tungsten cobalt silicide WCo₃Si₄ (space group No. 146); r2SCAN meta-GGA; volume 11.8 Å³/atom
V-Fe-Co compound VFeCo₆ (space group No. 187); PET-OMat-S (machine-learned potential) (remark: without LO-TO splitting); top zone-centre optical mode 289 cm⁻¹